[DD-PBE0] O_i in a-Ga-Zn-O (Ga:Zn = 2:1), at a site where it rests at charge 0 as a peroxide ion, with O bonded to Ga at 1.92 Å, Zn at 1.96 Å, and O bonded to Ga at 1.87 Å, Fermi level at the conduction band minimum, against ½O2 (remark: a learned potential made the glass; not checked against measurements, and a related check on crystals missed; a single hole may be bound too weakly; one site in one model; a lower form of another sort isn't counted): formation energy (charge -1) = -0.85 eV
[HSE06 on r2SCAN+rVV10 geometries] germanium-doped ZrO2, antipolar orthorhombic phase (Pbca), dopant concentration 6.25% of cation sites, epitaxially strained to the (001) plane of the polar phase at +1% biaxial strain, in its own lowest-energy orientation, single Zr30Ge2O64 SQS (remark: not checked against measurements): computed band gap (counting any defect levels) = 4.84 eV
[scalar-relativistic r2SCAN] an isolated pair of neutral H and Y atoms, lowest electronic state found, the interaction energy over the bare nuclei's repulsion (remark: not checked against measurements): screening function (0.6 Å apart) = 0.0698, screening function (0.7 Å apart) = 0.0492, screening function (0.8 Å apart) = 0.0347, screening function (0.9 Å apart) = 0.0243, screening function (1 Å apart) = 0.0166, screening function (1.1 Å apart) = 0.0105
[transition-state theory on HSE06-D3(BJ)//r2SCAN+rVV10] amorphous Si3N4 with 4.3×10¹⁴ cm⁻² NH2 and 4.3×10¹⁴ cm⁻² NH, reaction RuO4 → RuO4* (in which the surface's Si-N bond parts) at a full inhibitor layer of butyltrihydroxysilane (bound by Si(nBu)(OH)3 + NH2* → SiC4H11O3* + NH3; 3.4 per nm²), less one molecule per cell,, lateral cell area 1.16 nm², under 10 Pa of gas (remark: not checked against measurements; a structure isn't fully relaxed; from a constrained structure, not a true saddle; its edge-sharing tetrahedra may be unusually reactive; one patch of a glass that a learned potential made; other bonds change too; the reference layer relaxed to a lower form; the slab has a lower form; with estimated vibrations): log10 of the rate constant of the reaction from the adsorbed state in s⁻¹ (250 °C) = -19.7
[r²SCAN] cubic carbon (C) (Fd-3m, no. 227), (111) biaxial tension, equal in-plane strains, zero out-of-plane normal stress (remark: on a coarse k-mesh that may miss the band edges): band gap (at r2SCAN's highest stress) = 1.44 eV
[LAK on r2SCAN geometries] amorphous InGaZnO4, O atom (bonded to 1 Ga and 2 Zn at 1.87 to 2.07 Å), defect-free, quenched sample 5 (remark: such values missed their lab check; a learned potential made the glass): quadrupole coupling C_Q of ¹⁷O = -4.20 MHz
[r2SCAN+rVV10//rev-vdW-DF2] HCHO* → CH2* + O* on Ru(10-15) (remark: not checked against measurements): reaction energy (each species adsorbed separately) = -1.07 eV
[B2GP-PLYP-D3(BJ)//ωB97X-D3(BJ)] gas-phase electron-impact dissociative ionization e + TaF2Cl3 → TaF2Cl2⁺ + Cl + 2e (remark: not checked against measurements): thermochemical threshold energy at 0 K = 11.38 eV
[RPBE on r2SCAN geometries] CuAl2 (I4/mcm), dissolved Zn, rich limits set by the pure elements or spontaneous vacancies, ignoring other compounds (remark: the same calculation in r2SCAN missed its lab check): equilibrium activation energy of diffusion by Al vacancies, from its most stable site (Cu-rich) = 1.56 eV, equilibrium activation energy of diffusion by Al vacancies, from its most stable site (Al-rich) = 2.01 eV
[r2SCAN+rVV10] slab model of the monoclinic ZrO2 (111) surface (P21/c, free-standing, 5 cation layers), replacement of 3 O by 2 N at an areal density of 1 per 49 Å² on each face (remark: the same calculation in HSE06 missed its lab check; the k-mesh can miss a band edge): ionisation energy (from the bulk band edge, mean of both faces) = 6.59 eV
[rev-vdW-DF2] the reaction cyclo[CH(SiH)CHCHCHCH]* → cyclo[CH(Si)CHCHCHCH]* + H* on Ni/Si-terminated NiSi(010) (axes b < a < c): Si-H distance in the transition state (breaking bond) = 1.77 Å, magnitude of the transition state's imaginary frequency (rigid slab) = 776 cm-1, net Bader charge on the adsorbate in the transition state = -1.16 e, zero-point correction to the forward barrier = -0.11 eV
[r²SCAN] the Σ3 (55-7)/(-1-13)[1-10] asymmetric tilt grain boundary in rock-salt MgO (remark: from thin grains and few k-points, so it can be tenths of an eV off; the two grains' band edges are offset, which narrows the gap): highest occupied level relative to the bulk valence band maximum = 0.31 eV, lowest empty level relative to the bulk conduction band minimum = -1.48 eV
[CCSD(T)//PBE0-D3(BJ)] gas-phase reaction Mo(CO)3 → Mo(CO)2 + CO: bond dissociation enthalpy at 298 K = 247.6 kJ/mol
[r2SCAN+rVV10] Sn adatom on free-standing 1H-MoS2 monolayer with a Mo monovacancy, adatom at its binding site (remark: this method missed its lab check): distance from the sheet's mid-plane = 2.82 Å
[r2SCAN+rVV10] clean (111) facet of Cu, reaction PhCOOH → C7H5O2* + H* (by O-H scission; PhCOOH = benzoic acid), surface cell area 0.88 nm²: Bader charge of the reacting Cu atom at the transition state = 0.06 e, Bader charge of the reacting O atom at the transition state = -1.15 e, Bader charge of the reacting H atom at the transition state = 0.10 e
[transition-state theory on r2SCAN+rVV10] amorphous SiO2 with 4.1 OH per nm², reaction O-H* + hexyne → O-(hexyne·H)* (hexyne = 3-hexyne), 1.45 nm² cell, gas at 10 Pa (remark: this method missed its lab check on sticking probabilities; one patch of a glass that a learned potential made; the slab has a lower form): Arrhenius activation energy of the reaction from the adsorbed state (250 °C) = 1.41 eV, log10 of the prefactor of the reaction from the adsorbed state in s⁻¹ (250 °C) = 11.0, log10 of the rate constant of the reaction from the adsorbed state in s⁻¹ (250 °C) = -2.6, log10 of the reverse rate constant in s⁻¹ (250 °C) = -6.9, log10 of the reaction probability per collision (250 °C) = -11.7
[r2SCAN+rVV10] hydrogen-terminated Si(110) surface, reaction SiH3CH3(g) + H* → SiH2CH3* + H2(g) (exchange with a surface group; the molecule's Si atom gives one of its own H atoms to the leaving group, and takes the surface's) at a surface Si atom, cell area 1.25 nm² (remark: not checked against measurements): adsorption energy before reaction (negative if bound) = -0.20 eV, reaction energy (from the separated reactants to the separated products) = -0.04 eV, reaction energy (from the separated reactants to the adsorbed products, before desorption) = -0.08 eV, desorption energy of the gaseous product = 0.04 eV
[rev-vdW-DF2] (0001)-oriented α-Al2O3 with a hydroxylated surface (15.3 bridging OH sites/nm²), band of the O-H stretch of hydrogen-bonded OH bonded to two Al (the higher in wavenumber of 2 such; one mode per cell) at the reacting site after the step O-H* + Hf(MeCp)2Me(OMe) → O-Hf(MeCp)2(OMe)* + CH4, 1.4 nm² surface cell (remark: not checked against measurements; the product may have lower forms): infrared intensity (per cell, field normal to the surface) = 150 km/mol
[optB88-vdW//rev-vdW-DF2] reaction Al(EtCp)Cl* → Al(EtCp)* + Cl* on Al/Ni-terminated NiAl(110) (remark: this method puts whole depositions too far uphill): reaction energy (each species adsorbed separately) = 0.13 eV
[r²SCAN] a-InGaZnO (In:Ga:Zn = 3:1:2), Ga atom (bonded to 4 O; 3.06 Å from the defect) at interstitial H (charge +1; as a hydroxyl; nearest metals Zn at 2.2 Å, Ga at 2.5 Å, Ga at 2.8 Å, Zn at 2.8 Å and In at 3.0 Å) (remark: such values missed their lab check; a learned potential made the glass; the sign means little, as η is near 1): quadrupole coupling C_Q of ⁷¹Ga = -10.8 MHz, field-gradient asymmetry η = 0.98
[r2SCAN+rVV10] Si0.5Ge0.5(100)-(2×1) with one H per dimer atom, after taking up 4.9 HF per nm², 1.23 nm² supercell (remark: a rebuilt layer, which a real surface needn't reach; one random arrangement of the alloy; this method missed its lab check on level shifts): highest occupied level of the slab (relative to vacuum) = -5.56 eV, lowest unoccupied level of the slab (relative to vacuum) = -3.89 eV
[rev-vdW-DF2] CCHCHCCCHO* → CCHCHCCCO* + H* on Rh(211): C-H distance in the transition state (breaking bond) = 1.53 Å, magnitude of the transition state's imaginary frequency (rigid slab) = 721 cm-1, net Bader charge on the adsorbate in the transition state = -1.01 e, zero-point correction to the forward barrier = -0.15 eV
[r2SCAN-D4//ωB97X-D3(BJ)] gas-phase dissociative electron attachment e⁻ + TiCpF → TiCp + F⁻ (remark: not checked against measurements; a ground state's spin is unsure): thermochemical threshold energy at 0 K = 3.50 eV
[LAK on r2SCAN geometries] Nb-substituted ZnO (P63mc, Zn-site dopant fraction 2.78%, dopant concentration 1.2×10²¹ cm⁻³), periodic array of neutral dopants, at the undoped r2SCAN lattice, site symmetry m, no spin-orbit coupling (remark: the same calculation in HSE06 missed its lab check; another form is close in energy, and other methods may prefer it): optical effective mass along c (undoped host with as many electrons in rigid bands) = 0.458 m_e, optical effective mass perpendicular to c (undoped host with as many electrons in rigid bands) = 0.475 m_e
[one-shot HSE06 on r2SCAN+rVV10 orbitals and geometries] free-standing fluorite-type CeO2 (Fm-3m) nanosheet with (110) faces and 8 cation layers, double-sided H2O adsorption, 4 per side per 42 Å² cell (remark: not checked against measurements): energy relative to the bulk cubic (fluorite, Fm-3m) phase and free H2O at 0 K = -40.6 meV per cation
[PW6B95-D3(BJ)//ωB97X-D3(BJ)] gas-phase reaction HfCl4 + SiF(OSiH3)3 → HfCl3F + SiCl(OSiH3)3, second reactant: a molecular model of a fluoride; surface modeled: silica (remark: not checked against measurements; the saddle lies below the separated products; another of the model's groups binds in the highest saddle, which may lie too low): activation enthalpy at 298 K (from separated reactants, singlet path) = 29.1 kJ/mol
[LAK + Landauer transport] Al at the Σ3 (111)[1-10] symmetric tilt grain boundary in bcc Mo, substituting for Mo, 1.45 solute atoms per nm² (remark: the same calculation in r2SCAN missed its lab check on pure metals' clean boundaries; may not be converged): specific resistance added to the clean boundary's = 0.058 fΩ m², specific resistance = 0.865 fΩ m², mean electron reflection probability = 50.1 %, Landauer conductance per area = 0.5794 ×10¹⁵ S/m²
[ωB97M-V//ωB97X-D3(BJ)] gaseous InMe2(PH3), name: dimethyl(phosphine)indium (remark: not checked against measurements): vertical ionization energy = 6.13 eV, adiabatic ionization energy = 5.24 eV, vertical electron affinity = 0.51 eV, adiabatic electron affinity (the anion is in loosely held pieces) = 1.14 eV, anion vertical detachment energy (the anion is in loosely held pieces) = 1.55 eV
[rev-vdW-DF2] AlH2(Me-amd)* decomposition to AlH2* and Me-amd* on Ir(111), Me-amd: N,N'-dimethylacetamidinate (remark: this method missed its lab check; a bond is so stretched that an adsorbate may be little more than its pieces): activation barrier from the adsorbed reactant = 0.65 eV
[rev-vdW-DF2] Al/Ir-terminated IrAl(110) with one outermost Al atom replaced by I, relaxed I position: off-site: height of I above the clean surface's top atoms = 1.19 Å, displacement of I from the lattice site = 1.19 Å, distance from I to the nearest Ir = 2.93 Å, distance from I to the nearest Al = 3.35 Å, Bader charge of I = -0.03 e, largest displacement of a host atom = 0.14 Å
[ωB97X-D3(BJ)] gaseous Ir(SiH3)(CO)2⁻, doublet, anion of: dicarbonyl(silyl)iridium: Ir-Si distance = 2.305 Å, Ir-C distance (center to ligand) = 1.883 Å, C-Ir-C angle = 157 degrees, C-Ir-Si angle = 93 degrees
[B2GP-PLYP-D3(BJ)//ωB97X-D3(BJ)] neutral loss of CO on electron ionization of gaseous Mo(CO)5(OH2) (products: Mo(CO)4(OH2)⁺ + CO + 2 e⁻) (remark: not checked against measurements): thermochemical threshold energy at 0 K = 9.17 eV